CH3C(CH2)CH2 adsorbed on the Al/Ir-terminated IrAl(110) surface was studied in optB88-vdW//rev-vdW-DF2 (remark: the same calculation in rev-vdW-DF2 missed its lab check), where its formation energy relative to CH4(g) and H2(g) equals 2.53 eV.

Within RPBE//rev-vdW-DF2, the MoSi2(110) surface step CHNH(a) → HCN(a) + H(a) (tetragonal phase, Mo/Si-terminated) is found to have an intrinsic activation energy of the surface step, from the adsorbed reactant of 1.32 eV.

Within r2SCAN+rVV10, the reaction Hf(NEtMe)4 → C12H31HfN4* + H* (by C-H scission; Hf(NEtMe)4 = tetrakis(ethylmethylamido)hafnium) at a full inhibitor layer of butanal (bound by butanal → C4H7O* + ½ H2; 3.8 per nm²) on bare Ru(0001) (1.57 nm² cell) (remark: an unconfirmed saddle; the inhibitors move aside, over an unknown barrier) is found to have a reacting C···H separation at the transition state of 1.59 Å, a reacting H···Ru separation at the transition state of 1.71 Å and a reacting C···Ru separation at the transition state of 2.29 Å.

The band of the symmetric N-H stretch of NH2 bonded to Hf (one mode per cell) at the reacting site after the step N-HfCl3* + NH3 → N-HfCl2(NH2)* + HCl (earlier: HfCl4 binds at N-H and loses Cl as HCl) on β-Si3N4(0001) functionalized with NH2 at 6.0/nm² and NH at 6.0/nm² (1.5 nm² surface cell) was studied in r2SCAN+rVV10 (remark: the product may have lower forms), where its average length of the stretching bonds equals 1.017 Å and its longitudinal interatomic force constant (Cartesian IFC) of the bond equals 40.2 eV/Å².

a-Al2O3/a-InGaZnO4 interface with a nearby oxygen vacancy (1.5 Å from interface 1 in a-InGaZnO4, coordinated by 1 Ga and 2 In) was studied in hybrid DFT (HSE06) (remark: one site in one model; a nearby site is lower; a lower state of another sort isn't counted; the carrier is trapped on other atoms nearby; a lower structure may be missing; this method missed its lab check), where its effective correlation energy U for defect charge q = +1 equals -0.24 eV.

the Σ13(320) symmetric tilt grain boundary with a [001] tilt axis in bcc W was studied in DFT (r2SCAN) (remark: not checked against measurements), where its W_sep equals 5.23 J/m^2.

the gas-phase dissociative electron attachment e⁻ + HfOF → HfF⁻ + O was studied in PBE0-D3(BJ)//ωB97X-D3(BJ) (remark: not checked against measurements), where its Eth (thermochemical, 0 K) equals 7.08 eV.

the gas-phase dissociative electron attachment e⁻ + TaF4(SMe) → TaF4 + SMe⁻ was studied in B2GP-PLYP-D3(BJ)//ωB97X-D3(BJ) (remark: not checked against measurements), where its Eth (thermochemical, 0 K) equals 1.64 eV.

Within HSE06 (partly with r2SCAN force constants) + T-matrix and Boltzmann transport, Zn_Ga in monoclinic gallium oxide (1 × 10²⁰ defects per cm³ on tetrahedral gallium sites, each of charge -1, excluding scattering by free electrons and holes, mean over crystal directions) (remark: the same calculation in r2SCAN missed its lab check on dopants that give free carriers) is found to have a phonon thermal conductivity at 300 K with the defect's mass mismatch but unchanged force constants of 16.2 W/mK.

monoclinic RhZn13 (C2/m, No. 12) was studied in optB88-vdW//rev-vdW-DF2 (remark: not checked against measurements), where its harmonic ΔG of formation at 200 °C equals -0.115 eV per atom, its harmonic ΔG of formation at 300 °C equals -0.114 eV per atom and its harmonic ΔG of formation at 400 °C equals -0.113 eV per atom.

N on O's site in amorphous In-Ga-Zn oxide (In:Ga:Zn = 4:1:1) (at an O site originally bonded to In at 2.12 Å, In at 2.15 Å, In at 2.17 Å, In at 2.20 Å) was studied in HSE06 (relaxed in HSE06) (remark: a learned potential made the glass; not checked against measurements, and a related check on crystals missed; one site in one model), where its reaction energy ΔE for V_O (charge 0) + ½N2 → filled site (charge -1) with EF at the conduction band minimum (negative if favourable) equals 0.58 eV and its reaction energy ΔE for V_O (charge +2) + ½N2 → filled site (charge -1) with EF at the conduction band minimum (negative if favourable) equals 1.69 eV.

crystalline germanium (Fd-3m) with 3.4×10²⁰ cm⁻³ of gallium impurities occupying 0.781% of the lattice sites (non-SOC calculation, ordered array of neutral impurities, host at its undoped r2SCAN lattice constants, conduction band edge defined at L) was studied in LAK on r2SCAN geometries (remark: the same calculation in HSE06 missed its lab check), where its increase in the optical gap ΔEg,opt equals 0.377 eV, its hole optical mass equals 0.281 m_e and its bare plasma frequency ωp equals 1.29 eV.

Within r2SCAN ΔSCF, a Te_Si-Vac_Si pair in diamond cubic silicon (Fd-3m, No. 227) (charge -2, atom: Si with 3 Si at 2.35 to 2.37 Å and 1 Te at 2.86 Å, 2.3 Å from the defect) (remark: such values missed their lab check; one k-point can split like atoms by about 0.3 eV; the frozen core may make Si's shifts 10 to 20% too large) is found to have an initial-state contribution to the Si 2p core-level shift relative to the perfect crystal of -0.70 eV.

Within r2SCAN+rVV10, fluorinated MgO(111), with 13.1 bridging F per nm², after replacing 4.4 O per nm² by 2 F each (0.92 nm² cell) (remark: a rebuilt layer, which a real surface needn't reach; from a provisional projection) is found to have a mean ICOHP before surface modification of the Mg–F and Mg–O backbonds that stay unbroken (surface Mg that binds 1 of the added F atoms) of -1.35 eV and an average ICOHP per intact back bond to F or O on the modified surface, for surface Mg coordinated by 1 added F of -1.36 eV.

In the lab, GaAs (F-43m) shows a defect level above the valence band of 0.6 eV (for Ti, donor, Ti3+/Ti4+, Ga site, capacitance spectroscopy). Within DFT (r2SCAN), Ti_Ga in zinc-blende gallium arsenide (ground-state structure at each charge state q) is found to have a (+/0) donor level above the valence band of 0.38 eV, a pressure coefficient of ε(+1/0) − EV of -1 meV/GPa and a d(EC − ET)/dp, +1/0 level of 111 meV/GPa.

Within DFT (r2SCAN), an O atom (bonded to 1 In, 1 Ga and 1 Zn; to 2 In, 1 Ga and 1 Zn without the defect; 3.45 Å from the defect) at an O vacancy (charge +2; the missing O was bonded to 3 In and 1 Ga; nearest metals In at 2.4 Å, In at 2.6 Å, Ga at 2.7 Å, In at 3.0 Å and Zn at 3.6 Å) in low-density a-InGaZnO4 (ρ = 4.75 g/cm³) (remark: such values missed their lab check; a learned potential made the glass; the structure isn't a minimum in HSE06; includes a lasting rearrangement of the glass; the sign means little, as η is near 1) is found to have a nuclear quadrupole coupling constant C_Q of ¹⁷O of 4.84 MHz and an asymmetry parameter of the nuclear quadrupole interaction of 0.90.

an interstitial Y impurity in hydrogenated silicon nitride dielectric (amorphous SiN:H, [H] = 20 at.%) (charge: +1, configurational average over supercells) was studied in DD-PBE0 on r2SCAN geometries (remark: not checked against measurements; the glass is a bond-switching model; a lower path may be missing), where its migration barrier over 10 Å from the lowest-energy site equals 4.05 eV.

A Cl atom (bonded to 3 Ir of the surface) of reacted SiCl2 (split into ClSi (on Ir) and Cl (on Ir)) on pristine Ir(111) (surface coverage 0.98 nm⁻²) was studied in RPBE ΔSCF on r2SCAN+rVV10 geometries (remark: not checked against measurements; other products may be lower), where its Cl 2p3/2 CLS vs. Si-bonded Cl in gas-phase SiCl2 (WF of the adsorbate-free surface added) equals -1.90 eV.

Within r2SCAN+rVV10, the 180° domain wall on (010) in polar orthorhombic (Pca21) ZrO2 (tetragonal mode not reversed, polar layers unshifted, strain ⊥ P: +3% along a, 0% along b) (remark: not checked against measurements) is found to have a DW energy of 268.7 mJ/m², a DW motion barrier for a uniform one-step displacement of the whole wall, O confined to its cation tetrahedron of 31.8 mJ/m², a zero-barrier field for whole-wall motion (T = 0 K, oxygen remaining in its tetrahedral cation cage) of 2.1 MV/cm, a ΔP across the wall (O staying in its cation tetrahedron) of 93.2 μC/cm2 and a wall-normal expansion of 11 pm.

Within r2SCAN ΔSCF on HSE06 geometries, an O atom (bonded to 2 Si at 1.65 Å with an angle of 129°; 2.7 Å from the defect's centre; 1.0 Å into the Si from the interface) at a Si dangling bond (backed by three Si, a centre of the Pb family) with added OH (charge 0; 0.3 Å into the Si from the interface) in a stack of SiO2 film on the Si(001) substrate in model 3 (remark: atoms' shifts narrowly missed their lab check; one small model of the interface; includes a wider rearrangement of the stack; atoms move off their sites; includes this model's interface dipole) is found to have a ΔEB(O 1s) referenced to the average line position inside the a-SiO2 layer without the defect of -1.15 eV.

Si in place of one Co atom 0.7 Å below the Si-terminated CoSi2(111) surface was studied in rev-vdW-DF2, where its Si height above the topmost atoms of the clean surface equals -0.14 Å, its Si offset from the lattice site equals 0.55 Å, its Si–Si separation to the closest silicon atom equals 2.40 Å, its net charge on silicon (Bader partitioning) equals -0.36 e and its maximum host-atom displacement equals 0.26 Å.

the gas-phase dissociative electron attachment e⁻ + CrO2(OH) → CrO(OH) + O⁻ was studied in B2GP-PLYP-D3(BJ)//ωB97X-D3(BJ) (remark: not checked against measurements; spin-contaminated), where its Eth (thermochemical, 0 K) equals 2.35 eV.

Within r2SCAN+rVV10, the reaction Mo(NtBu)2(NMe2)* + H2 → MoH(NtBu)(NHtBu)(NMe2)* on methylated amorphous SiO2 (a model of SiOCH), with 2.8 Si-CH3 and 1.4 OH per nm², carrying the product of O-H* + Mo(NtBu)2(NMe2)2 → O-Mo(NtBu)2(NMe2)* + HNMe2 (surface cell area 1.45 nm²) (remark: one patch of a glass that a learned potential made; the reference surface relaxed to a lower form; the slab may have a lower form) is found to have a product-state length of the newly formed H–N bond of 1.02 Å and a product-state length of the newly formed Mo–H bond of 1.70 Å.

Br atom loss from gaseous MnBr(CO)2 to form Mn(CO)2 was studied in CCSD(T)//ωB97X-D3(BJ) (remark: not checked against measurements; spin-contaminated), where its bond dissociation energy D_0 equals 3.71 eV.